Computed values

Crystal & Symmetry & System & measured & Functional & Remark & Result \\
\hline
CaScCu2Si2 & P-3m1 & - & - & MACE-MPA-0 (machine-learned potential) & - & G_Hill 45.78 GPa; Young's modulus E in the Hill approximation 110.8 GPa; c11 165.0 GPa; c12 30.09 GPa; c13 33.84 GPa; c33 78.85 GPa \\
Ni2Zn2Ge & P-3m1 & - & - & HSE06 & - & volume 13.6 Å3/atom \\
AlZn & Cm & on the lattice of AlCu & - & HSE06 & - & near-Fermi-level density of states (DOS, window half-width ≈ 0.2 eV) 0.303 states/eV per atom \\
RbTaSI4 & C2 & cell parameters taken from RbTaSBr4 & - & DD-r²SCANH & - & calculated energy gap 1.84 eV \\
ZrRu2Sn & Fm-3m & -1% biaxial strain in the (001) plane & - & MACE-MPA-0 (machine-learned potential) & - & frequency of the lowest Γ-point optical mode (negative values denote imaginary frequencies) 194.0 cm-1 \\
MnPd2Pb & Fm-3m & +2.4% biaxial strain in the (001) plane, other dimensions held & - & r2SCAN & - & frequency of the lowest Γ-point optical mode (negative values denote imaginary frequencies) 73.87 cm-1 \\
ordered Sn0.3Si0.7 & I-4m2 & at a pressure of 1 GPa & - & r2SCAN & - & unit-cell edge length a 4.042 Å; c-axis length 29.02 Å; mass density 3.871 g/cm^3; mean distance to the closest neighbouring atom 2.460 Å; minimum first-shell distance around Sn 2.551 Å; maximum distance from Sn to its first-shell neighbors 2.729 Å \\
HgSe & Pnma & -0.75% isotropic strain within the (100) plane & unstrained HgSe (F-43m): band gap = 0.0 eV (zero-gap material) & r²SCANh & - & calculated energy gap 0.88 eV \\
Ca2Sn3O8 & C2/m & - & - & r²SCAN+D3(BJ)-ATM & - & volume 13.7 Å3/atom \\
NiPtAl2 & P4/mmm & uniaxial strain ∥ [001]: -1.6% & - & GAM & - & near-Fermi-level density of states (DOS, window half-width ≈ 0.2 eV) 0.395 states/eV per atom; mean Fermi speed 7.111 10⁵ m/s; strain energy per atom 0.633 meV per atom; applied uniaxial stress (σ > 0 for tension) -1.141 GPa \\
ZrSn2C3 & Imm2 & - & - & HSE06 & - & calculated energy gap 1.86 eV \\
1T-VSe2 & - & - & - & LDA & - & near-Fermi-level density of states (DOS, window half-width ≈ 0.2 eV) 0.748 states/eV per atom; mean Fermi speed 3.248 10⁵ m/s; largest single-site spin moment (m_max) 0.000 Bohr magnetons; degree of spin polarisation around E_F 0.88 % \\
Ti2Sn & P63/mmc & -1.5% biaxial strain in the (0001) plane & - & HSE06 & without LO-TO splitting & maximum zone-center phonon frequency (no LO-TO splitting) 294 cm-1 \\
Cu2Ga2STe3 & C2 & - & - & PET-MAD-S 1.6 (machine-learned potential) & - & formation enthalpy -0.43 eV/atom \\
Ta6AgAu3 & Amm2 & - & - & SOGGA & - & calculated energy gap 0.00 eV \\
ordered Sn0.4Ge0.6 & Imma & - & - & GFN1-xTB (tight binding) & - & G_Hill 21.35 GPa; Young's modulus E in the Hill approximation 57.92 GPa; Hill-averaged Poisson ratio 0.357; calculated Vickers hardness (empirical relation) 3.224 GPa; polycrystalline longitudinal elastic wave velocity v_l 4.163 km s⁻¹; S-wave velocity of the polycrystalline material 1.966 km s⁻¹ \\